Ga1 In1 S2 (space group P6_3mc, #186)
functional: r2SCAN+rVV10
ΔHf: -0.70 eV/atom

K1 Lu1 Te3 Zn1 (space group Cmcm, #63)
functional: r2SCAN+rVV10
ΔHf: -1.22 eV/atom

Si1 Ta1 Tc2 (space group Fm-3m, #225)
functional: r2SCAN
ΔHf: -0.54 eV/atom

Cs2LiScCl6 (space group Fm-3m)
functional: HSE06
ΔHf: -2.23 eV/atom

I3 P1 Pb1 Zn2 (space group Amm2, #38)
functional: r2SCAN+rVV10
ΔHf: -0.43 eV/atom

Bi2 S1 Sb2 Te2 (space group R-3m, #166)
functional: rev-vdW-DF2
ΔHf: -0.21 eV/atom

F2 N3 P2 Tl1 (space group P321, #150)
functional: r2SCAN
ΔHf: -1.21 eV/atom

K2 P2 Re1 (space group Ibam, #72)
functional: r2SCAN+rVV10
ΔHf: -0.48 eV/atom

Si1 Te3 Y1 (space group R-3, #148)
functional: r2SCAN+rVV10
ΔHf: -0.91 eV/atom

As1 Br1 K6 O1 (space group F-43m, #216)
functional: vdW-DF-cx
ΔHf: -0.90 eV/atom

Cs4 H4 Pt1 (space group Pmmm, #47)
functional: r2SCAN+rVV10
ΔHf: -0.34 eV/atom

B2 K3 O6 Y1 (space group Pnnm, #58)
functional: r2SCAN
ΔHf: -2.70 eV/atom

Cs2 F2 Hg1 I2 (space group I4/mmm, #139)
functional: r2SCAN+rVV10
ΔHf: -1.83 eV/atom

rock-salt SnAs (space group Fm-3m, #225)
functional: r2SCAN+rVV10
ΔHf: -0.09 eV/atom

Pa1 Pt4 Y1 (space group Cmcm, #63)
functional: r2SCAN
ΔHf: -1.20 eV/atom

In1 Te1 Th1 (space group P4/nmm, #129)
functional: r2SCAN+rVV10
ΔHf: -0.97 eV/atom